{"formula": "pristine Rh(111)", "case": "band of the Rh-C stretch of CH3 bonded to Al and Rh (one mode per cell) at the reacting site before the step Cl* + AlMe2* → AlMe2Cl (earlier: AlMe2Cl monomer dissociates at its bond to Cl), 1.0 nm² supercell", "xc": "r2SCAN+rVV10", "remark": "not checked against measurements", "infrared intensity per cell for polarization perpendicular to the surface [km/mol]": 1.2}
{"formula": "pristine Ru(0001)", "case": "band of the antisymmetric C-H stretch of CH2 bonded to O and Ru (one mode per cell) at the reacting site after the step OMe* → H2C=O* + H* (earlier: OMe is adsorbed alone), 1.0 nm² supercell", "xc": "r2SCAN+rVV10", "remark": "not checked against measurements; the product may have lower forms", "infrared intensity per cell for polarization perpendicular to the surface [km/mol]": 0.0}